Computed values

r²SCAN run on Mn2Ir4ZnGa (P4/mmm) finished: net magnetic moment = 0.0 μB/atom
r2SCAN+rVV10 run on Ba2P2S6 (R-3m) finished: density = 3.55 g/cm³, energy above competing phases = 33 meV/atom, cohesive energy = 4.37 eV/atom
a learned potential, on a structure that the potential relaxed and DFT didn't run on RbCrF3 (I4/mcm) finished: volume by a learned potential, on a structure that it relaxed and DFT didn't = 14.96 Å³ per atom, formation energy by a learned potential, on a structure that it relaxed and DFT didn't = -2.863 eV per atom, energy above rivals by a learned potential, on a structure that it relaxed and DFT didn't = 5 meV per atom
r²SCAN run on NaMn2SbTe (I41md) finished: net magnetic moment = 0.0 μB/atom
r²SCAN run on YPtP (P-6m2) finished: formation energy = -1.5 eV/atom
PBE run on EuGdAlO4 (I4mm) finished: volume = 12 Å³/atom
PBE run on ZrGa4 (P4/mmm), treated as non-magnetic finished: bulk modulus = 83 GPa
HSE06+D3 run on Sn2OF2 (C2/m) finished: formation energy = -1.9 eV/atom